Simulation summary

r2SCAN+rVV10 gives the reaction [C2H3O2]* + WCl5 → Cl* + [C2H3O2]WCl4* at a full inhibitor layer of acetic acid (bound by AcOH → C2H3O2* + ½ H2; 7.4 per nm²), less one molecule per cell, on clean tungsten (110) surface (1.48 nm² cell) (remark: not checked against measurements; a structure isn't fully relaxed; from a constrained structure, not a true saddle; the true top may be higher) an apparent activation energy relative to the separated reactants of 0.67 eV. r2SCAN-D4/SMD//B3LYP-D4 with 12 explicit outer waters gives the ligand-exchange reaction [Cu(H₂O)₄]⁺ + C₆H₁₅NO₃ → [Cu(C₆H₁₅NO₃)(H₂O)]⁺ + 3 H₂O in aqueous solution (ligand, in any protonation state: triethanolamine) (remark: the same calculation in ωB97M-V/SMD missed its lab check; the method's mean absolute error on like measurements is 1.9 log units) a log10 of the complex formation constant at 25 °C of 7.1. r²SCAN gives Bᵢ in m-hafnium oxide (net spin 0 μB at charge +3 and 1 μB at charge +2, in a metastable form at charge +2) (remark: one charge is never the lowest (negative U)) a generalised configuration coordinate offset ΔQ between the +3 and +2 charge states of 2.74 amu^½ Å and a ΔR_max between charge states +3 and +2 of 0.14 Å. HISS predicts that substitutional N on the O site in amorphous In-Zn-O (In:Zn = 1:2) (at an O site originally bonded to Zn at 1.92 Å, Zn at 1.99 Å, Zn at 2.08 Å, In at 2.10 Å, Fermi level at the conduction band minimum, against ½N2 and ½O2) (remark: a learned potential made the glass; not checked against measurements, and a related check on crystals missed; a single hole may be bound too weakly; one site in one model) has a charged-state formation energy (q = 0) of 5.09 eV. HSE06+rVV10 on r2SCAN+rVV10 geometries predicts that free-standing h-BN monolayer with one B vacancy and one Au adatom, at 2% biaxial tensile strain (remark: the same calculation in r2SCAN+rVV10 missed its lab check) has a binding energy at the most stable site, relative to the free atom (positive = bound) of 3.92 eV, a transition-state energy relative to the isolated atom, for passage through the sheet of -3.18 eV, an energy change from an adatom on the pristine sheet to the most stable site of -3.56 eV and a saddle-point energy for permeation through the sheet, relative to an adatom on the pristine sheet of -2.82 eV. rev-vdW-DF2 gives the band of the O-H stretch of hydrogen-bonded OH bonded to Si (the higher in wavenumber of 2 such; 7 modes per cell) on α-quartz SiO2(0001) with 9.7 geminal silanols per nm² (1.4 nm² cell) a mean bond distance of the stretching bonds of 0.988 Å. r2SCAN+rVV10 predicts that a 180° domain wall on the (010) plane of Pca2_1 Hf₀.₉₁₇Y₀.₀₄₂Nb₀.₀₄₂O₂ (with the tetragonal pattern kept and the polar layers in register, one random arrangement of 216 sites) has a Hf mean bond length (domain interior) of 2.146 Å, an Y mean bond length (domain interior) of 2.270 Å, a Nb mean bond length (domain interior) of 2.070 Å, a mean bond length of Hf at the wall of 2.162 Å and a mean bond length of Nb at the wall of 2.009 Å. r2SCAN + T-matrix and Boltzmann transport gives Te_{Sb} in aluminum antimonide (AlSb) (F4̄3m) (charge +1, no free-carrier scattering, 1e20 defects/cm³) (remark: this method missed its lab check on dopants that give free carriers; the defect's scattering is probably a little low) a relative lowering of the 300 K lattice thermal conductivity of 14 % and a 300 K thermal resistivity rise due to defects of 2.6 m K/kW. r2SCAN ΔSCF gives a Ga atom (with a share of the trapped electrons; neighbours O at 1.84, 1.96 and 2.08 Å; nearest metal Zn at 2.41 Å; 2.56 Å from the defect) at interstitial H (charge -1; as a hydroxyl; nearest metals Zn at 2.2 Å, Zn at 2.4 Å, Zn at 2.4 Å, Ga at 2.6 Å and In at 2.9 Å) in amorphous In-Ga-Zn oxide (In:Ga:Zn = 1:1:4) (remark: not checked against measurements; a learned potential made the glass; it may ionize in a larger cell; metals trap two of the electrons, and in HSE06 such forms are almost never as stable as charge +1; without the cell's charged background, about 0.2 eV higher per unit of positive charge) a Ga 2p core-level binding energy shift relative to the Ga average in the defect-free film of -0.55 eV. r2SCAN+rVV10 gives Hf₀.₅Zr₀.₅O₂ in the tetragonal P42/nmc phase with 18.8% cerium substitution on the cation sublattice (stress-free, one quasi-random Hf13Zr13Ce6O64 cell) (remark: the tetragonal cell is distorted, and is tetragonal only on average) an effective coordination number of Ce of 7.6, a mean bond length at Ce sites of 2.311 Å, an effective coordination number of Hf of 6.5, a mean bond length at Hf sites of 2.124 Å, an effective coordination number of Zr of 6.9 and a mean bond length at Zr sites of 2.167 Å. optB88-vdW//r2SCAN+rVV10 gives MoO2Cl2 adsorbed on a full inhibitor layer of butylphosphonic acid (bound by BuPO3H2 + H* → PC4H10O3* + H2; 5.1 per nm²), less one molecule per cell, on H-capped silicon (100)-(2×1) surface, one H on each atom of the dimers (1.18 nm² cell) (remark: not checked against measurements; includes a rearrangement of the surface) a molecular adsorption energy (negative if bound) of -0.98 eV. r2SCAN-D4/SMD//B3LYP-D4 predicts that the Si–O cleavage reaction of Si(OH)₃-OH with H₂PO₄⁻ (solvent: water) (3 further explicit waters, etchant at 1 mol/L, associative path) (remark: this method missed its lab check; the change with temperature is unreliable) has a log10(k_Eyring/s⁻¹) per bond at 80 °C with 1 mol/L etchant of 3.9 and a log10(k_Eyring/s⁻¹) per bond at 160 °C with 1 mol/L etchant of 3.8.